First-principles data

slab model of the tetragonal ZrO$_{2}$ (110) surface (P42/nmc, free-standing, 6 cation layers), indexed on a 3.6 × 3.6 × 5.2 Å cell, with 4 H2O taken up on each face per 26 Å² cell by HSE06 on r2SCAN+rVV10 geometries (remark: not checked against measurements; the bare film is only metastable; some molecules are loosely bound and turn easily; sensitive to the arrangement of H) -> change in ionization potential relative to the bare film (from the bulk VBM, averaged over both surfaces) -1.38 eV
M-phase (P21/c) HfO$_{2}$ ($\bar{1}$11) film with 5 layers of metal ions and vacuum on both sides, with 6 H2O taken up on each face per 44 Å² cell by r2SCAN+rVV10 (remark: not checked against measurements; some molecules are loosely bound and turn easily; sensitive to the arrangement of H) -> change in ionization potential relative to the bare film (from the bulk VBM, averaged over both surfaces) -1.73 eV